PBEsol predicts that BeMg<sub>3</sub>S<sub>2</sub>Se<sub>2</sub> (space group R3m) has a static dielectric constant of 8.6.

r2SCAN predicts that alpha-N<sub>4</sub>Si<sub>3</sub> (under biaxial strain of +1.5% in the (11-20) plane) has a static dielectric constant of 7.8. Experiment gives unstrained N4Si3 (α, P31c) a static permittivity of 7.68 (CVD, at 35 GHz, density 3.15 g/cm3).

PBEsol predicts that CsNO2 (space group Imm2) has a static dielectric constant of 5.1.

PBEsol predicts that SrSi4O9 (space group C2) has a static dielectric constant of 9.4.

PBEsol predicts that F<sub>6</sub>LiSb (space group Fm-3m) has a static dielectric constant of 5.5.

r2SCAN gives O<sub>2</sub>Si (space group Ibam) a static dielectric constant of 4.4. As measured, O2Si (amorphous, fused quartz) has a static permittivity of 3.9 (at 1 MHz).

PBEsol gives BiBr<sub>5</sub>IInK<sub>2</sub> (space group P1) a static dielectric constant of 15.5.

PBEsol gives Ca<sub>4</sub>Cl<sub>5</sub>P (space group C2/m) a static dielectric constant of 7.7.

PBEsol predicts that GeHgRb<sub>2</sub>Se<sub>4</sub> (space group I-42m) (under biaxial strain of -1.5% in the (100) plane) has a static dielectric constant of 10.2.

r2SCAN gives BiF<sub>6</sub>HgLi (space group P3) (remark: doubtful: two programs disagree under PBEsol) a static dielectric constant of 35.6.

LDA gives ordered MgS<sub>0.8</sub>Te<sub>0.2</sub> (space group I-4m2) a static dielectric constant of 7.1.

r2SCAN predicts that Ba2NF (space group R-3m) (at 6 GPa) (remark: doubtful) has a static dielectric constant of 67.5.